alpha-cristobalite SiO2(101) with mixed OSiMe3/OH termination (2.4 and 2.4 groups/nm², respectively), band of the Si-O stretch of O bonded to Hf and Si (mixed with the Hf-O stretch of O bonded to Hf and Si; one mode per cell) at the reacting site after the step O-H* + HfCl4 → O-HfCl3* + HCl, A_cell = 1.6 nm² by DFT-PBEsol (remark: one of several forms of this termination; the product may have lower forms) => d_avg of the bonds involved in the stretching mode 1.639 angstrom